First-principles data

amorphous InGaZnO4, O atom (bonded to 3 In and 1 Zn; 2.23 Å from the defect) at an O vacancy (charge +2; the missing O was bonded to 2 In and 2 Zn; nearest metals Zn at 2.2 Å, In at 2.3 Å, In at 2.4 Å, Zn at 2.5 Å and Zn at 3.4 Å) by LAK on r2SCAN geometries (remark: such values missed their lab check; a learned potential made the glass) => quadrupole coupling C_Q of ¹⁷O 3.36 MHz